Simulation summary

## unsupported 8-cation-layer (011) slab cleaved from ferroelectric o-HfO<sub>2</sub> (Pca21), polar axis c, with 1 × (Cl⁻ added on the positive face and H⁺ added on the negative face) per 37 Å² cell
r2SCAN+rVV10 results
remark: not checked against measurements
mean bond length in cation layer 7 (counted from the polarization's positive face): 2.137 Å
mean bond length in cation layer 8 (counted from the polarization's positive face): 2.080 Å

## unsupported 8-cation-layer (011) slab cleaved from ferroelectric o-Hf<sub>0.5</sub>Zr<sub>0.5</sub>O<sub>2</sub> (Pca21), polar axis c, Hf and Zr in alternate planes, with 2 H2O taken up on each face and 1 × (H⁺ taken off on the positive face and H⁺ added on the negative face) per 37 Å² cell
r2SCAN+rVV10 results
remark: not checked against measurements
mean bond length in cation layer 7 (counted from the polarization's positive face): 2.135 Å
mean bond length in cation layer 8 (counted from the polarization's positive face): 2.113 Å